Crystal	Case	Theory	Remark	Harmonic O-H stretch wavenumber [cm-1]	O-H bond length [Å]	Bader charge of H [e]
interstitial hydrogen in amorphous indium gallium zinc oxide (In:Ga:Zn = 1:1:2)	charge state -1, H forms a hydroxyl on an O with two Zn neighbours (1.97, 2.05 Å) and one In (2.31 Å), nearest other O 2.01 Å from H	DFT-r2SCAN	a learned potential made the glass; this method's wavenumbers just missed their lab check	3354	0.986	0.59
H interstitial in amorphous In-Zn-O (In:Zn = 1:1)	q = -1, hydroxyl, r(O–Zn) = 2.02 Å, r(O–In) = 2.19 Å, r(H···O) = 1.67 Å for the next-nearest O	DFT-r2SCAN	a learned potential made the glass; this method's wavenumbers just missed their lab check	3095	0.993	0.60
interstitial H in amorphous In-Ga-Zn oxide (In:Ga:Zn = 3:1:2)	charge +1, as a hydroxyl whose O is bonded to Zn at 2.11 Å, In at 2.17 Å, In at 2.34 Å, with the next O 2.15 Å from H	DFT-r2SCAN	a learned potential made the glass; this method's wavenumbers just missed their lab check	3484	0.980	0.59
H_i in amorphous InGaZnO4 generated with a cooling rate of 3 K/ps	charge state +1, H forms a hydroxyl on an O with one Zn (2.02 Å) and two In neighbours (2.15, 2.46 Å), nearest other O 2.21 Å from H	DFT-r2SCAN	a learned potential made the glass; this method's wavenumbers just missed their lab check	3669	0.969	0.57
H interstitial in amorphous In-Ga-O (In:Ga = 3:1)	charge state +1, H forms a hydroxyl on an O with three In neighbours (2.22, 2.26, 2.60 Å), nearest other O 2.03 Å from H	DFT-r2SCAN	a learned potential made the glass; this method's wavenumbers just missed their lab check	3584	0.975	0.60
interstitial hydrogen in amorphous indium gallium zinc oxide (In:Ga:Zn = 5:1:6)	charge state +1, H forms a hydroxyl on an O with two Zn neighbours (2.12, 2.18 Å) and one In (2.22 Å), nearest other O 2.39 Å from H	DFT-r2SCAN	a learned potential made the glass; this method's wavenumbers just missed their lab check	3653	0.972	0.58
H interstitial in amorphous In-Zn-O (In:Zn = 1:5)	q = -1, hydroxyl, r(O–Zn) = 1.95 Å, r(O–In) = 2.23 Å, r(H···O) = 1.63 Å for the next-nearest O	DFT-r2SCAN	a learned potential made the glass; this method's wavenumbers just missed their lab check	3066	0.996	0.60
interstitial hydrogen in amorphous indium gallium zinc oxide (In:Ga:Zn = 2:3:1)	charge state -1, H forms a hydroxyl on an O with one Zn (1.94 Å) and two In neighbours (2.05, 2.52 Å), nearest other O 1.68 Å from H	DFT-r2SCAN	a learned potential made the glass; this method's wavenumbers just missed their lab check	2922	1.004	0.63
interstitial H in amorphous In-Ga-Zn oxide (In:Ga:Zn = 2:1:1)	charge +1, as a hydroxyl whose O is bonded to Zn at 2.01 Å, In at 2.22 Å, In at 2.37 Å, with the next O 2.44 Å from H	DFT-r2SCAN	a learned potential made the glass; this method's wavenumbers just missed their lab check	3711	0.967	0.56
H interstitial in amorphous In-Ga-O (In:Ga = 1:5)	charge -1, hydroxyl O bonded to Ga at 2.02 and 2.03 Å, next O at 1.9 Å from H	DFT-r2SCAN	a learned potential made the glass; this method's wavenumbers just missed their lab check	3586	0.973	0.59
H interstitial in amorphous Ga-Zn-O (Ga:Zn = 2:1)	charge +1, hydroxyl O bonded to Ga at 1.85 and 2.09 Å, next O at 1.62 Å from H	DFT-r2SCAN	a learned potential made the glass; this method's wavenumbers just missed their lab check	3237	0.987	0.62
interstitial H in amorphous In-Zn oxide (In:Zn = 1:2)	charge -1, as a hydroxyl whose O is bonded to Zn at 2.09 Å, In at 2.15 Å, In at 2.16 Å, with the next O 1.67 Å from H	DFT-r2SCAN	a learned potential made the glass; this method's wavenumbers just missed their lab check	3058	0.995	0.62